compound; space group; case; functional; ionisation energy [eV]
Ag2SnS2Se; Cmc21; (100) facet, 18.3 Å thick film; LDA; 5.50